First-principles data

[r²SCAN] Np2O9Rb3Sr [P-3m1, #164]: nearest neighbours (Np–O) = 1.96 Å, nearest neighbours (Sr–O) = 2.47 Å, nearest neighbours (Rb–O) = 3.05 Å
[r²SCAN] B4Ni2V [Immm, #71]: interband ε2 (0.5 eV) = 38, interband ε2 (0.75 eV) = 33, interband ε2 (1 eV) = 32, interband ε2 (1.25 eV) = 29, interband ε2 (1.5 eV) = 21, interband ε2 (2 eV) = 22